Ir2BiO6 (P-31m), (11-20) surface, 7.9 Å film / PBEsol (remark: not the ground state) / magnetic moment: 0.1 Bohr magnetons per atom
Rb<sub>2</sub>LiCrI<sub>6</sub> (P-3m1) / r²SCAN+SOC / magnetic moment: 0.3 Bohr magnetons per atom
LiCeCu<sub>2</sub>P<sub>2</sub>, (11-20) film, around 8 angstroms thick, outermost cerium swapped out for lutetium / BEEF-vdW / magnetic moment: 0.1 Bohr magnetons per atom
PdNi<sub>4</sub> (I4/mmm), (100)-oriented surface, 8.9-Å-thick slab / PBEsol / magnetic moment: 0.6 Bohr magnetons per atom
Mn<sub>2</sub>Fe<sub>3</sub>Pt<sub>2</sub>Ni<sub>3</sub> (P4mm), (110)-oriented surface, 5.5-Å-thick slab / r²SCAN+rVV10 (remark: not the ground state) / magnetic moment: 2.1 Bohr magnetons per atom
Ti3Ir2CoInGaAl (Pm) / r2SCAN / magnetic moment: 0.0 Bohr magnetons per atom
Co<sub>8</sub>Cu (I4/mmm) / r2SCAN / magnetic moment: 1.6 Bohr magnetons per atom
Co<sub>4</sub>PdNi (P-6m2), (11-20)-oriented surface, 6.3-Å-thick slab / PBEsol / magnetic moment: 1.4 Bohr magnetons per atom